Calculated properties

optB88-vdW//rev-vdW-DF2 gives Al(CH3CH(CH2)CH3)2(iPr-amd) adsorbed on Al/Cu-terminated η2-CuAl(001) (axes b < c < a) (iPr-amd: N,N'-diisopropylacetamidinate) (remark: the same calculation in rev-vdW-DF2 missed its lab check; some starts fell apart, so it may be short-lived) an adsorption energy (negative if bound) of -1.66 eV and a formation energy (against Al(s), CH4(g), NH3(g) and H2(g)) of 8.46 eV. HSE06+D3(BJ)//r²SCAN+rVV10 predicts that a single Bi adatom on bare InAs(110) (remark: the same calculation in r2SCAN+rVV10 missed its lab check on metal adatoms) has an adsorption energy from the free atom (negative if bound) of -1.943 eV. DFT-r2SCAN predicts that an O atom (bonded to 2 In and 1 Ga; to 1 In and 2 Ga without the defect; 3.22 Å from the defect) at an O vacancy (charge 0; the missing O was bonded to 2 In and 1 Ga; nearest metals Ga at 1.5 Å, In at 2.4 Å, In at 2.5 Å, Zn at 2.9 Å and Ga at 2.9 Å) in amorphous indium gallium zinc oxide with an atomic ratio of In:Ga:Zn = 2:3:1 (remark: such values missed their lab check; a learned potential made the glass) has a quadrupole coupling C_Q of ¹⁷O of 5.28 MHz and a field-gradient asymmetry η of 0.27. PBEsol on HSE06 geometries predicts that a pair made of Ga replacing Al and N replacing O in alpha-alumina (charge +2, spin 1/2, about C1 symmetry, nucleus: Ga with 5 O at 1.82 to 2.13 Å, part of the defect, 2.64 Å from the atom with the most spin) has a quadrupole coupling eQVzz/h of ⁶⁹Ga of 30.0 MHz and a net spin on the atom (in its Voronoi cell) of 0.006 electrons. ωB97M-V/SMD//B3LYP-D4 with no outer waters predicts that the reaction [Cu(H2O)6]²⁺ + C5H8NO2⁻ ⇌ [Cu(C5H8NO2)(H2O)4]⁺ + 2 H2O in aqueous solution (ligand, in any protonation state: L-prolinate) (remark: this method missed its lab check; the method's mean absolute error on like measurements is 9.3 log units) has a log10 of the binding constant at 25 °C of 18.7 and a standard Gibbs energy of reaction at 25 °C of -106.8 kJ/mol. r²SCAN+rVV10 on rescaled r²SCAN geometries predicts that F trapped at a vacancy of N in V2N (space group P-31m) (the lowest of the inequivalent N sites, F next to 6 V, including the vacancy's formation, F taken from F2 gas, removed N referred to the pure element) (remark: not checked against measurements) has a solution energy (without zero-point energy) of 1.99 eV and a solution energy (with zero-point energy from r2SCAN) of 2.02 eV. r²SCAN+rVV10 gives the etch step (*O)2GeF2 + HF(g) + H2O(g) → (*O)GeF3 + *OH + H2O(g) (HF breaking the Ge-O back bond, with H2O as the proton's relay; once the site has reacted with 1 HF; Ge in place of the reacting Si atom) on (101) surface of α-cristobalite SiO2 with a single-silanol density of 4.9 nm⁻² (simulation cell of 1.63 nm²) (remark: not checked against measurements; other bonds change too) a reaction energy (from the separated reactants to the separated products, at the best site found) of -0.38 eV. PBEsol on r²SCAN geometries predicts that Ag solute in orthorhombic titanium disilicide (TiSi2) (space group No. 63) (chemical-potential range limited by precipitation of the pure elements or by vacancies forming spontaneously, without other compounds as competing phases) (remark: the same calculation in r2SCAN missed its lab check) has an equilibrium activation energy of diffusion by Si vacancies, from its most stable site (Ti-rich) of 1.04 eV and an equilibrium activation energy of diffusion by Si vacancies, from its most stable site (Si-rich) of 2.05 eV. ωB97M-V//ωB97X-D3(BJ) gives the gas-phase dissociative ionization e⁻ + Zr(SiMe3)(OMe)3 → Zr(OMe)3⁺ + SiMe3 + 2 e⁻ (remark: not checked against measurements) a thermochemical threshold energy at 0 K of 8.45 eV. rev-vdW-DF2 predicts that CHCO adsorbed on the Al/Ru termination of RuAl(110) has a shortest bond from adsorbate C to surface Al of 2.10 Å, a shortest bond from adsorbate C to surface Ru of 2.09 Å, a shortest bond from adsorbate O to surface Al of 1.96 Å, a C-H bond length within the adsorbate of 1.10 Å, a C-C bond length within the adsorbate of 1.39 Å and a C-O bond length within the adsorbate of 1.30 Å. HSE06 on r²SCAN+rVV10 geometries predicts that rock salt ZnO with Na on 4.17% of the cation sites and Ga on 4.17% of the cation sites (stress-free, one quasi-random Zn44Na2Ga2O48 cell) (remark: the same calculation in r2SCAN+rVV10 missed its lab check) has an energy relative to the wurtzite phase of 234.5 meV per formula unit. PBEsol on r²SCAN+rVV10 geometries gives a zero-bias MIM junction of FE HfO2(001) (Pca2_1) with Mo(110) on both sides (8 cation planes thick, bcc Mo strained to fit the film, abrupt single-domain model, polarization counted from cubic fluorite, with 1 O added for each outermost cation at its top interface, polarized toward the top interface) (remark: the same calculation in HSE06 missed its lab check) an electron barrier (interface that the polarization points away from) of 1.60 eV, an electron barrier (interface that the polarization points toward) of 1.64 eV, a hole barrier (interface that the polarization points away from) of 2.77 eV and a hole barrier (interface that the polarization points toward) of 2.73 eV. PBE0-D3(BJ)//ωB97X-D3(BJ) predicts that the reactant complex of the gas-phase oxidative addition Ir(C2H4)(acac) + SiH2Cl2 → IrH(SiHCl2)(C2H4)(acac) (singlet; acac: acetylacetonate) (remark: not checked against measurements) has an enthalpy at 298 K relative to the separated reactants of -196.0 kJ/mol. HSE06 on r²SCAN geometries predicts that a Zn atom (bonded to 5 O at 1.96 to 2.49 Å) in amorphous indium gallium zinc oxide with an atomic ratio of In:Ga:Zn = 1:4:1 (quenched structure 3, no defects) (remark: such values missed their lab check; a learned potential made the glass) has a quadrupole coupling C_Q of ⁶⁷Zn of 18.3 MHz. DFT-PBEsol gives the Ruddlesden-Popper phase Sr4Ti3O10 with 1 La-for-Sr and 1 Sc-for-Ti substitutions per 2 formula units (energetically preferred among sampled configurations, mechanically free, P1 structure) (remark: not checked against measurements; the Ruddlesden-Popper cell can't hold tilts that may lower it) a calculated band gap of 2.0 eV. r²SCAN+rVV10 gives GaN (wurtzite), Be content 16.7% and Hf content 16.7% of cation sites (fully relaxed, one Ga32Be8Hf8N48 SQS, uniform switching through the layered hexagonal (P6_3/mmc) structure) (remark: this method missed its lab check; real films switch at far lower fields) an intrinsic coercive field from the path's steepest slope (forward) of 25.5 MV/cm and an intrinsic coercive field from the path's steepest slope (backward) of 24.9 MV/cm. G₀W₀@r²SCAN + r²SCAN relaxation energies gives Be replacing Ga in alpha-gallium oxide (remark: may be too deep; the carriers may be the host's own; a charge may not be stable; the host's gap may be too narrow; the carriers probably lie mostly on the host's atoms; not converged with the cell's size; not checked against measurements) a transition level above valence band (+3/+2) of 0.73 eV. RPBE//rev-vdW-DF2 predicts that c-[C(CHCH2)CHCHCHCH]* + O* → c-[C(CHCH)CHCHCHCH]* + OH* on Rh(100) (remark: not checked against measurements) has a reaction energy (each species adsorbed separately) of -0.02 eV. PBEsol ΔSCF on r²SCAN geometries predicts that a pair made of N replacing O and Ti replacing Hf in HZO (HfZrO4) (space group No. 7) (polar orthorhombic phase, Hf and Zr in alternate (001) planes, charge -1, on the O site with 2 Hf at 2.12 to 2.24 Å and 2 Zr at 2.15 to 2.26 Å, atom: Hf with 6 O at 2.08 to 2.27 Å and 1 N at 2.23 Å, 2.2 Å from the defect) (remark: such values missed their lab check, which had only other elements; the frozen core may make Hf's shifts 10 to 20% too large) has a core-level Hf 4f binding-energy shift (relative to the perfect crystal) of -0.41 eV. r²SCAN+rVV10 gives the band of the bend of CH bonded to two C and Mo (mixed with the C-C stretch of CH bonded to two C and Mo; the higher in wavenumber of 2 such; one mode per cell) at the reacting site before the step C5H5* + H* → CpH (earlier: CpH dissociates at a bond to H) on clean Mo(110) (in-plane cell area of 1.1 nm²) (remark: such values missed their lab check in r2SCAN+rVV10) a harmonic wavenumber of 1354 cm-1. rev-vdW-DF2 gives the band of the bend of CH bonded to two C and Ru (mixed with the C-C stretch of CH bonded to two C and Ru; the highest in wavenumber of 6 such; 2 modes per cell) at the reacting site after the step RuCp2 → Ru(C5H5)* + C5H5* on Ir(111), with a quarter layer of O in fcc hollows (2×2) (1.0 nm² cell) (remark: not checked against measurements; the product may have lower forms) an infrared intensity (per cell, field normal to the surface) of 0.2 km/mol. DFT-PBEsol gives sphalerite-type AlN with Be and Sn occupying 25% and 25% of the cation sublattice, respectively (fully relaxed Al24Be12Sn12N48 supercell, one special quasi-random structure) (remark: not checked against measurements) a lattice constant a of 4.421 Å. DFT-PBEsol gives ferroelectric orthorhombic HfO2 (space group Pca21) with 3.12% of the anion sites occupied by S (Hf32O62S2 cell at zero stress, most favorable ferroelectric switching path found without constraints in 32 formula units) (remark: not checked against measurements; the saddle is unconfirmed) a switching barrier of 36.0 meV per formula unit. LAK on r²SCAN geometries predicts that an O atom (bonded to 3 In and 1 Ga; 2.84 Å from the defect) at an O vacancy holding two H (charge +2; as one H on metal and a hydroxyl; the missing O was bonded to 3 In and 1 Ga; nearest metals In at 2.1 Å, In at 2.2 Å, Ga at 2.4 Å, In at 2.4 Å and Ga at 3.7 Å) in amorphous indium gallium zinc oxide with an atomic ratio of In:Ga:Zn = 3:2:1 (remark: such values missed their lab check; a learned potential made the glass) has a quadrupole coupling C_Q of ¹⁷O of -1.53 MHz. r²SCAN on r²SCAN+rVV10 geometries predicts that intact adsorbed HfI4 on clean monoclinic HfO2(-111) surface (surface coverage 0.76 nm⁻²) has a shift of the vacuum level by the adsorbate (relative to the adsorbate-free surface) of 0.88 eV. PBE0-D3(BJ)/SMD//B3LYP-D4 predicts that the H3PO4-aided aqueous reaction of water with the SiCN model cluster Si(OH)3-N(CH3)SiH3 that breaks the Si–N bond (microsolvated by 3 extra waters, 1 mol/L etchant, associative route) (remark: this method missed its lab check; in ωB97M-V/SMD it lies below a neighboring minimum, so is no barrier from that side) has a Gibbs energy of the second transition state relative to the separated reactants (H transfer, 25 °C) of 12.3 kJ/mol and a Gibbs energy of the third transition state relative to the separated reactants (Si-N breaks, 25 °C) of 20.3 kJ/mol. CCSD(T)//ωB97X-D3(BJ) gives the gas-phase ion-pair formation e⁻ + TeMe(SMe) → TeMe⁻ + SMe⁺ (rearranged) + e⁻ (remark: not checked against measurements) a thermochemical threshold energy at 0 K of 8.33 eV. r²SCAN+rVV10 gives an isolated Bi adatom at the A step of stepped Au(111) (square microfacet) a distance to the nearest Au atom (at the step's foot) of 2.84 Å, a Bader charge (at the step's foot) of 0.60 e and a magnitude of its Hirshfeld spin moment (at the step's foot) of 0.00 μB. LC-ωPBE-D3(BJ)/SMD//B3LYP-D4 predicts that the wet-etch step in which aqueous H2O2 breaks the Zr-O bond of the ZrO2 cluster model ZrF3-OZr(OH)3 while keeping its own O-O bond (explicit solvation by 3 further H2O, 1 mol dm⁻³ etchant, mechanism in which the metal first coordinates the new ligand) (remark: this method missed its lab check; in ωB97M-V/SMD it lies below a neighboring minimum, so is no barrier from that side; includes the metal's uptake of water; the metal may hold too few waters; forms with a further bridge, which can be much lower, were left out) has a Gibbs energy of the third transition state relative to the separated reactants (H transfer, 25 °C) of -104.7 kJ/mol. HSE06 on r²SCAN geometries gives an O atom (bonded to 2 In and 2 Zn; 3.26 Å from the defect) at an O vacancy holding one H (charge -1; as H on metal; the missing O was bonded to 2 In and 2 Zn; nearest metals In at 2.0 Å, Zn at 2.0 Å, In at 2.1 Å, Zn at 2.3 Å and Ga at 3.4 Å) in amorphous indium gallium zinc oxide with an atomic ratio of In:Ga:Zn = 2:1:2 (remark: such values missed their lab check; a learned potential made the glass; it may ionize in a larger cell; metals trap two of the electrons, and in HSE06 such forms are almost never as stable as charge +1) a quadrupole coupling C_Q of ¹⁷O of -1.02 MHz. r²SCAN+rVV10//rev-vdW-DF2 predicts that SiH3Cl* dissociation to SiH2Cl* and H* on the Co/Si-terminated CoSi(100) surface at a preadsorbed PF3 coverage of 4.3 nm⁻² (in-plane cell area 1.17 nm²) (remark: not checked against measurements; it may split as it lands; the slab's lower magnetic state isn't used) has a reaction energy (each species adsorbed separately) of -0.03 eV. HSE06 + one-dimensional multiphonon theory gives a pair made of substitutional In and Ni in an interstitial position in silicon (Si) (total magnetic moment 1 μB for q = 0 and 0 μB for q = -1, metastable configuration at q = 0) (remark: from an extrapolated curve; other routes probably dominate; such values missed their lab check badly, and real capture can be far faster) a direct multiphonon capture cross-section at 300 K (hole capture at charge -1) of 3e-14 cm², a direct multiphonon capture cross-section at 150 K (hole capture at charge -1) of 2.3e-14 cm², a direct multiphonon capture cross-section at 450 K (hole capture at charge -1) of 3.8e-14 cm², a direct multiphonon capture coefficient at 300 K (hole capture at charge -1) of 4.6e-07 cm³/s and an activation energy of the capture cross-section near 300 K (hole capture at charge -1) of 0.02 eV.